compound & symmetry & system & functional & remark & result \\
\hline
Al$_5$GaSb$_2$As$_4$ & P3m1, trigonal & - & GGA-PBEsol & doubtful: the gap is so narrow that the bands may be inverted & hole mass (harmonic mean over directions) 0.165 m_e \\
SnSi3O8 & C2/m & - & r2SCAN meta-GGA & - & hole mass (harmonic mean over directions) 1.331 m_e \\
Sc$_9$AlIn$_2$N$_{12}$ & C2/m, monoclinic & - & GGA-PBE & - & hole mass (harmonic mean over directions) 0.437 m_e \\
Zn4ZrSnSiGeN8 & P1 & - & DFT-LDA & - & hole mass (harmonic mean over directions) 0.678 m_e \\
In$_2$TeSe & R3m, rhombohedral & atomically thin sheet, 3 layers thick & PW91 & - & hole mass (harmonic mean over directions) 1.610 m_e \\
MgZnSnO$_4$ & Pmc2$_1$, orthorhombic & - & mBJ & - & hole mass (harmonic mean over directions) 4.870 m_e \\
MgCdHgZnTe$_4$ & I$\bar{4}$, tetragonal & - & DFT-LDA & - & hole mass (harmonic mean over directions) 0.163 m_e; highest zone-centre vibration of the computed cell 262.1 cm⁻¹; energy of mixing from MgCd2ZnTe4 and MgHg2ZnTe4 in the I-4 structure 0.422 meV/atom; shear modulus (Hill average) 16.55 GPa; Young's modulus (Hill average) 44.41 GPa; elastic constant C11 59.95 GPa \\
ordered CdTe$_{0.25}$S$_{0.25}$Se$_{0.5}$ & Cm, No. 8 & - & GGA-PBE & doubtful: the gap is so narrow that the bands may be inverted & hole mass (harmonic mean over directions) 0.151 m_e \\
W3S5Se & Cm & sheet, 2 layers & GGA-PBE & - & hole mass (harmonic mean over directions) 1.033 m_e \\
HgMg4ZnS4Se2 & Cm & - & PW91 & - & hole mass (harmonic mean over directions) 0.576 m_e \\
Y4MgZnSe8 & F-43m & - & r2SCAN meta-GGA & - & hole mass (harmonic mean over directions) 0.476 m_e \\
PAsO$_4$ & Pnma, orthorhombic & atomically thin sheet, 2 layers thick & rev-vdW-DF2 & doubtful & hole mass (harmonic mean over directions) 5.083 m_e \\